Simulation summary

- RbCaCl3 [I4/mcm], (100) surface, 11.0 Å film: DFT-HSE06 computed smallest valence-to-conduction band gap at the same k-point 6.088 eV
- trigonal WNbHfC<sub>3</sub> [P3m1, No. 156], (11-20)-oriented surface, 6.3 Å film: DFT-PBEsol vacuum work function 3.9 eV
- rhombohedral InAgSeTe [R3m, No. 160], As substituting for Te (As<sub>Te</sub>), 1 in 7: DFT-r2SCAN substitutional energy 0.7 eV
- orthorhombic CuCsS [Cmcm, No. 63], Cl substituting for S (Cl<sub>S</sub>), 1 in 12: DFT-PBEsol (remark: doubtful) substitutional energy 1.1 eV
- D019 Co<sub>3</sub>Mo, Rh substituting for Mo (Rh<sub>Mo</sub>), 1 in 6: DFT-r2SCAN (remark: doubtful: it includes the strain energy of another functional's geometry) substitutional energy 0.3 eV
- trigonal CuSrO<sub>6</sub>I [P312, No. 149]: DFT-HSE06 largest local spin magnetic moment μ<sub>spin</sub> 1.012 Bohr magnetons
- tetragonal Sn<sub>4</sub>InPd<sub>3</sub>Sr<sub>2</sub> [P-4m2, No. 115], neutral Pd-on-Sn antisite defect (Pd<sub>Sn</sub>) (site 3 of 3), 30-atom cell: DFT-r2SCAN mean outward NN displacement Δr around the defect -0.096 angstrom, max. displacement of host atoms 0.480 angstrom
- tetragonal Nb<sub>4</sub>BaO<sub>6</sub> [P4/mmm, No. 123], Sr substituting for Ba (Sr<sub>Ba</sub>), 1 in 4: DFT-r2SCAN a 4.188 angstrom, c 8.185 angstrom, average bond length at the dopant site (12 nearest neighbors) 2.883 angstrom, volumetric strain based on volume per atom -0.575 %